DFT results

- amorphous SiO2 with 4.1 OH per nm², band of the Si-O stretch of OH bonded to Si (mixed with the bend of OH bonded to Si; motion of the slab's own bonds; the higher in wavenumber of 2 such; one mode per cell) at the reacting site after the step O-H* + O-MoCl4* → (O)2MoCl3* + HCl (earlier: MoCl5 binds at O-H and loses Cl as HCl), 1.5 nm² cell: rev-vdW-DF2 (remark: such values missed their lab check in r2SCAN+rVV10; one small patch, and a learned potential made the glass; another conformer than in r2SCAN+rVV10; the product may have lower forms) ω$_{harm}$ 1042 cm^-1
- β-Si3N4 [P63/m], P on Si's site next to a vacancy of N, on the N site with 3 Si neighbours at a mean 1.74 Å, net spin 1 μB at charge +1 and 0 μB at charge 0: HISS (remark: one charge is never the lowest (negative U)) mass-weighted displacement ΔQ between charge states +1 and 0 1.80 amu^½ Å, maximum displacement of any atom between the q = +1 and q = 0 geometries 0.20 Å
- HfZrO$_4$ [Pc], fluorine–lanthanum defect pair (F$_{\mathrm{O}}$–La$_{\mathrm{Hf}}$), polar orthorhombic phase, Hf and Zr in alternate (001) planes, charge +1, spin 1/2, on the O site with 1 Hf and 2 Zr at a mean 2.11 Å, about C1 symmetry, nucleus: Zr with 7 O at 2.02 to 2.29 Å, 4.02 Å from the atom with the most spin: PBEsol on HSE06 geometries (remark: a lower, rearranged state exists; the isotropic part is numerically unsure by about 3 MHz; the isotropic part lacks core polarization) isotropic ⁹¹Zr HFCC -8.38 MHz
- amorphous In-Ga-Zn-O (In:Ga:Zn = 1:2:1), O atom (bonded to 1 In, 1 Ga and 2 Zn; 2.84 Å from the defect) at interstitial H (charge -1; as H on metal; nearest metals Zn at 1.7 Å, Ga at 1.9 Å, Zn at 2.4 Å, Ga at 2.5 Å and In at 3.4 Å): DFT-r2SCAN (remark: not checked against measurements; a learned potential made the glass; usually not the lowest form at this charge; without the cell's charged background, about 0.2 eV higher per unit of positive charge; with the core hole its sign may differ) O 1s binding energy shift in the initial-state approximation, relative to the O mean in the pristine film 0.14 eV, initial-state O 1s core-level binding energy shift relative to the same atom in the defect-free structure -0.04 eV
- 4H-SiC, pair made of an arsenic atom occupying a silicon lattice site and a vanadium atom occupying a silicon lattice site, on the hexagonal site of Si and the quasi-cubic site of Si, net spin 1 μB at charge +1 and 2 μB at charge 0: DFT-HSE06 (remark: such barriers missed their lab check, and real ones can be far lower) classical activation energy for electron capture at charge +1, from the CC diagram 1.15 eV, E$_b$ (Marcus), electron capture, q = +1 1.02 eV, Marcus barrier height for hole trapping at the defect with charge 0 0.89 eV
- hydroxylated hexagonal-phase La$_2$O$_3$ (0001) (OH coverage = 10.0 nm⁻²), reaction O-H* + O-Ti(NMe2)3* → (O)2Ti(NMe2)2* + HNMe2 (later ligand exchange; following O-H* + Ti(NMe2)4 → O-Ti(NMe2)3* + HNMe2; the grafted Ti is bonded to one O and one OH of the surface), 1.20 nm² cell: transition-state theory on HSE06-D3(BJ)//r2SCAN+rVV10 (remark: r2SCAN+rVV10 missed its lab check on barriers) lg(k/s⁻¹) at 100 °C 10.6, lg(k/s⁻¹) at 200 °C 11.1, lg(k/s⁻¹) at 300 °C 11.4, lg(k/s⁻¹) at 400 °C 11.6
- amorphous InGa$_3$Zn$_2$O$_8$ with an amorphous Al$_2$O$_3$ overlayer, In atom (bonded to 6 O at 2.07 to 2.43 Å; bonded to the added O; 5.6 Å into the amorphous InGa3Zn2O8 from the other interface) at interstitial O (charge 0; 6.4 Å into the amorphous InGa3Zn2O8 from the interface) in a stack: r2SCAN ΔSCF on HSE06 geometries (remark: atoms' shifts narrowly missed their lab check; one small model of the interface; includes a wider rearrangement of the stack; atoms move off their sites) In 3d core-level shift with respect to the mean binding energy in the interior of a-InGa$_3$Zn$_2$O$_8$ without the defect 0.24 eV
- AsH$_3$ adsorbed on the clean Cu(100) surface, coverage 0.99 per nm², intact: vdW-DF2 d$_{min}$(As_ads-Cu_surf) 2.59 Å
- GaN [P63mc], Co on Ga's site at the threading mixed (a+c) dislocation, Burgers vector 1/3⟨11-23⟩, line along [0001], glide plane (1-100), lowest core structure found, one defect per 10.4 Å of line: HSE06 on r2SCAN geometries (remark: not checked against measurements) most stable charge state at the dislocation core with the Fermi level at mid-gap 0.00 e, equilibrium charge state q in the bulk for E$_F$ = E$_{VBM}$ + E$_g$/2 -1 e, core-site defect level (0/-1) above bulk E$_v$ 1.80 eV, ε(+1/0) − E$_{VBM}$ in the bulk 0.08 eV, ε(0/-1) − E$_{VBM}$ in the bulk 1.48 eV
- zinc-blende CdTe, rhodium atom occupying a cadmium lattice site: r2SCAN+rVV10 shortest Rh–Te bond length, q = +2 2.58 Å, Rh off-site displacement, q = +2 0.01 Å, shortest Rh–Te bond length, q = 0 2.66 Å, Rh off-site displacement, q = 0 0.08 Å, shortest Rh–Te bond length, q = -1 2.63 Å, Rh off-site displacement, q = -1 0.18 Å
- one S atom on free-standing monolayer 1H-WSe$_2$ with two Se vacancies, one in each face and as close as they can be: r2SCAN+rVV10 (remark: r2SCAN+rVV10 missed the one such barrier measured; bonds of the sheet break open) transition-state energy E$_{TS}$ for penetration (isolated-atom reference) -3.91 eV, energy at the highest point of the path through the sheet, relative to an adatom on the pristine sheet -2.30 eV
- non-crystalline Na$_2$Si$_2$O$_5$, reaction Na-O + H2 → Na-H + H-O of one molecule with one Na-O bond, at one 2.23 Å bond picked as typical, with the attacked Na bonded to 5 O, and the leaving O to 1 Si and 3 Na at angles of 97°, 97° and 134° to the bond: PBE0-D3(BJ) on r2SCAN+rVV10 geometries (remark: a learned potential made the glass; the attacked bond doesn't fully break) calculated gamma-point energy gap of the simulation cell at the TS geometry 4.90 eV, calculated band gap E$_g$ of the simulation cell (Γ point, product) 4.87 eV